Within rev-vdW-DF2, a neutral W vacancy (site 3 of 3) in ordered W0.75Mo0.25S2 (space group Pmm2, no. 25) (24-atom supercell, referenced to the pure elements) is found to have a formation energy of 6.2 eV.
Within PBE+D3(BJ), a neutral Ti vacancy in TiS2 (titanium(IV) sulfide) (space group P-3m1, no. 164) (27-atom supercell, Ti-rich conditions) is found to have a formation energy of 7.3 eV.
Within MACE-MPA-0+D3(BJ) (machine-learned potential), a neutral Ga-on-Sb antisite (next to 2 Ga and 2 In) in In5Ga2AlSb8 (space group Amm2) (32-atom cell, from the pure elements) is found to have a formation energy of 0.7 eV.
Neutral antisite Mo on the W sublattice (next to 8 W) in ordered W0.6Mo0.4 (space group I4/mmm, no. 139) (25-atom supercell, W-rich conditions) was studied in PET-OMat-S (machine-learned potential), where its formation energy equals 0.0 eV.
Within LDA, neutral Li in an interstitial position in ordered W0.5Mo0.5S1.5Se0.5 (space group P3m1, no. 156) (24-atom supercell, referenced to the pure elements) (remark: doubtful: it includes the strain energy of another functional's geometry) is found to have a formation energy of -0.7 eV.
Within SevenNet-l3i5 (machine-learned potential), neutral antisite Al on the Cu sublattice in CoCuAl2 (space group P4/mmm, no. 123) (32-atom supercell, referenced to the pure elements) (remark: doubtful: it relaxed to a cell whose proportions differ from the given one's by over 8%) is found to have a formation energy of 0.5 eV.
Neutral interstitial Al in Ga2AlP2As (space group P3m1, no. 156) (24-atom supercell, referenced to the pure elements) was studied in LDA (remark: doubtful: it includes the strain energy of another functional's geometry), where its formation energy equals 3.3 eV.
A neutral N vacancy (next to 1 Ge and 2 Si) in ordered Ge0.5Si2.5N4 (space group I-4, no. 82) (28-atom supercell, referenced to the pure elements) was studied in SevenNet-0 (machine-learned potential), where its formation energy equals 3.6 eV.
Within PET-OMat-S (machine-learned potential), a neutral Ce vacancy in Th2CeO6 (space group Immm, no. 71) (36-atom supercell, referenced to the pure elements) is found to have a formation energy of 16.4 eV.
Within PBE+D3, neutral interstitial Ga in ordered In0.5Ga0.5Se0.75Te0.25 (space group R3m, no. 160) (32-atom supercell, referenced to the pure elements) (remark: doubtful: it includes the strain energy of another functional's geometry) is found to have a formation energy of 1.3 eV.
A neutral O vacancy (site 3 of 5) in Si5P6O25 (space group R-3, no. 148) (36-atom supercell, referenced to the pure elements) was studied in PW91 (remark: doubtful: it includes the strain energy of another functional's geometry), where its formation energy equals 5.0 eV.
A neutral Sb vacancy (next to 6 Te) in GeSb2SeTe3 (space group R3m) (under -1.5% of biaxial strain in the (0001) plane (on the ordered crystal's own axes), 28-atom cell, from the pure elements) was studied in LDA (remark: doubtful: it includes the strain energy of another functional's geometry), where its formation energy equals 1.4 eV.
Within LDA, neutral interstitial S in ordered Sb2S1.5Te1.5 (space group P-1, no. 2) (30-atom supercell, referenced to the pure elements) (remark: doubtful: it includes the strain energy of another functional's geometry) is found to have a formation energy of 1.6 eV.
A neutral Co vacancy in CoNi2Si6 (space group C2/m) (36-atom cell, from the pure elements) was studied in MACE-MPA-0 (machine-learned potential), where its formation energy equals 2.9 eV.
Within revTPSS, a neutral Hf vacancy in ordered Hf0.5Zr0.5Se1.5Te0.5 (space group P3m1, no. 156) (24-atom supercell, referenced to the pure elements) (remark: doubtful: it includes the strain energy of another functional's geometry) is found to have a formation energy of 4.6 eV.
A neutral Si vacancy (site 3 of 3) in ordered Sn0.375Si0.625 (space group Cmm2, no. 35) (32-atom supercell, Si-rich conditions) was studied in PBEsol, where its formation energy equals 1.5 eV.